{"formula": "configuration 227707 of the AlN defect in the −1 charge state, with 1 Al and 2 N removed and 1 Ge inserted", "xc": "PBEsol", "energy referenced to the starting point [eV]": -1.69}
{"formula": "InP: the InP(110) surface with 2 O, 1 Si and 2 H added, structure 5cbb3e", "xc": "PBEsol", "energy referenced to the starting point [eV]": -2.80}
{"formula": "MoS2: monolayer MoS2 with 1 Ni and 3 O added, structure 9b63f1", "xc": "PBEsol", "energy referenced to the starting point [eV]": -4.15}
{"formula": "In2O3: In2O3 with 4 F added and 1 O removed, in charge state −1, structure 45e4b4", "xc": "DFT (r2SCAN)", "energy referenced to the starting point [eV]": -0.14}
{"formula": "TiN: the TiN(001) surface with 1 O and 2 H added, and 1 Ti removed, structure be2792", "xc": "PBEsol", "energy referenced to the starting point [eV]": -0.77}
{"formula": "HfO2: monoclinic HfO2 with 1 C, 1 N and 1 H added, and 1 O removed, structure 2ca0b9", "xc": "PBEsol", "energy referenced to the starting point [eV]": -5.58}
{"formula": "Si: silicon with 4 Si added, in charge state +2, structure 7d0ed7", "xc": "PBEsol", "energy referenced to the starting point [eV]": -0.79}
{"formula": "SiO2: α-quartz with 2 C and 1 N added, and 2 O removed, in charge state +1, structure fcc579", "xc": "PBEsol", "energy referenced to the starting point [eV]": -5.91}
{"formula": "GaAs: the GaAs(110) surface with 1 O, 1 S and 2 H added, structure b249b5", "xc": "PBEsol", "energy referenced to the starting point [eV]": -0.46}
{"formula": "Ge: germanium with 1 O, 2 P and 1 H added, and 2 Ge removed, in charge state +1, structure 7ab383", "xc": "DFT (r2SCAN)", "energy referenced to the starting point [eV]": -0.38}
{"formula": "C: diamond with 1 C and 3 H added, in charge state +1, structure 2a12bb", "xc": "PBEsol", "energy referenced to the starting point [eV]": 0.53}
{"formula": "Ru: the Ru(0001) surface with 4 N added, structure 275669", "xc": "PBEsol", "energy referenced to the starting point [eV]": -2.96}
{"formula": "ZrO2: monoclinic ZrO2 with 1 Nb added, and 2 O and 1 Zr removed, in charge state +2, structure af058a", "xc": "PBEsol", "energy referenced to the starting point [eV]": -0.42}
{"formula": "Al2O3: α-Al2O3 with 1 Mg and 2 H added, and 1 Al removed, in charge state +1, structure ad2bae", "xc": "DFT (r2SCAN)", "energy referenced to the starting point [eV]": -0.31}